With transition-state theory on optB88-vdW//r2SCAN+rVV10, we obtain for the reaction Mo(CO)6 → Mo(CO)5* + CO* at a full inhibitor layer of trichloro(propyl)silane (bound by Si(nPr)Cl3 → SiC3H7Cl2* + Cl*; 1.7 per nm²), less one molecule per cell, on pristine TiN(100) (A = 1.78 nm², P = 10 Pa) (remark: not checked against measurements; its electronic state is in doubt; with estimated vibrations) an Arrhenius activation energy of the surface reaction starting from the adsorbed state at 250 °C of 0.94 eV, a common logarithm of the forward reaction rate coefficient (per second, from the adsorbed state) at 250 °C of 4.0, a log10 k_r (reverse reaction, k_r in s⁻¹) at 250 °C of 11.3 and a log10 of the site-normalised forward rate (s⁻¹) at 250 °C, reverse step neglected of 2.2. Calculations on the reaction CH3S* + H2 → MeSH + H* at a full inhibitor layer of methanethiol (bound by MeSH → CH3S* + ½ H2; 8.1 per nm²) on clean W(110) (A = 1.48 nm², P = 10 Pa) with transition-state theory on optB88-vdW//r2SCAN+rVV10 (remark: r2SCAN+rVV10 missed its lab check on layers' densities and losses; a higher saddle may lie on the way) yield an Arrhenius activation energy of the surface reaction starting from the adsorbed state at 250 °C of 1.42 eV, a common logarithm of the forward reaction rate coefficient (per second, from the adsorbed state) at 250 °C of -2.7, a log10 k_r (reverse reaction, k_r in s⁻¹) at 250 °C of 7.6 and a log10 of the reactive sticking probability at 250 °C of -15.7.